{"compound": "YRu3B2", "space_group": "P6/mmm", "system": "P substituting for B, 8.33% P", "method": "r²SCAN", "lattice constant a [Å]": 5.508, "lattice constant c [Å]": 3.040, "mean distance from the doped site to its 6 nearest neighbours [Å]": 2.280, "change in volume per atom [%]": 1.643}
{"compound": "Ti3HfCN", "space_group": "No. 38", "system": "neutral C on the N site, periodic cell with 24 atoms", "method": "GGA-PBEsol", "density of states within about 0.4 eV of the Fermi level [states/eV per atom]": 0.584}